We ran r2SCAN on the (111) surface of Rb2LiGaF6 [Fm-3m] and found that its E_surf is 0.35 J/m².